Crystal	Functional	Remark	Radius of the largest interstitial hole, to the nearest nucleus [Å]
the Σ9 (552)/(-1-12)[1-10] asymmetric tilt grain boundary in bcc Ta	r2SCAN meta-GGA	may depend on the cell's size	2.09